Calculated properties

At the PBEsol level, FeLuSi in P4/nmm shows a mean atomic volume of 16.2 Å³/atom.